DFT results

With LAK, we obtain for Mn$_2$P (P$\bar{6}$2m, hexagonal) (ferromagnetic) (remark: doubtful: it includes the strain energy of another functional's geometry) an energy of formation of -0.3 eV per atom.